low-density amorphous InGaZnO4 (5.53 g/cm³), O atom (bonded to 2 In and 1 Ga; 3.41 Å from the defect) at interstitial H (charge +1; as a hydroxyl; nearest metals Zn at 2.6 Å, In at 2.7 Å, In at 2.8 Å, Ga at 3.2 Å and Ga at 3.2 Å)
functional: r2SCAN meta-GGA
remark: such values missed their lab check; a learned potential made the glass; includes a lasting rearrangement of the glass
nuclear quadrupole coupling constant C_Q of ¹⁷O: 5.02 MHz
η_Q: 0.37